Calculated properties

According to PET-OMat-S (machine-learned potential), Ti4IrZn (P4/mmm, no. 123) has a bulk modulus B_0 of 133 GPa.
At the EAM (force field) level, AgCo7 (P4/mmm, no. 123) shows a bulk modulus B_0 of 164 GPa.
At the PET-OMat-S (machine-learned potential) level, WV2N (C2/m, no. 12) shows a bulk modulus B_0 of 256 GPa.
At the PET-OMat-S (machine-learned potential) level, Ti2NbZn (I4/mmm, no. 139) shows a bulk modulus B_0 of 124 GPa.
At the EAM (force field) level, WPt3Cu2 (P4/mmm) (remark: doubtful: it relaxed to a cell whose proportions differ from the given one's by over 8%) shows a bulk modulus B_0 of 192 GPa.
According to PBEsol, Ca2PbTe3 (P-3m1, no. 164) has a bulk modulus B_0 of 42 GPa.
At the PET-OMat-S+D3(BJ) (machine-learned potential) level, Al3PAs2 (P3m1, no. 156) shows a bulk modulus B_0 of 78 GPa.
At the r2SCAN level, KRb2TeF (P4/mmm, no. 123) shows a bulk modulus B_0 of 21 GPa.
At the SevenNet-l3i5 (machine-learned potential) level, BaV2F6 (P-31m, no. 162) (remark: not the ground state) shows a bulk modulus B_0 of 62 GPa.
At the HSE06 level, V2Ag2C (R-3m, no. 166) shows a bulk modulus B_0 of 125 GPa.
At the MACE-MPA-0 (machine-learned potential) level, Cs6H4IBr (C2/m) shows a bulk modulus B_0 of 12 GPa.
At the PBEsol0 level, CsTl2I3 (P-3m1, no. 164) shows a bulk modulus B_0 of 15 GPa.
According to Stillinger-Weber (force field), CdZn3SSe3 (Cm) has a bulk modulus B_0 of 69 GPa.
According to PET-OMAD-S (machine-learned potential), GaAl2PAs2 (P3m1, no. 156) has a bulk modulus B_0 of 71 GPa.
According to PET-OMat-S (machine-learned potential), SrCa2Zr3N6 (C2/m, no. 12) has a bulk modulus B_0 of 159 GPa.
According to PET-OMat-S (machine-learned potential), CsBe2Cl5 (C2, no. 5) has a bulk modulus B_0 of 11 GPa.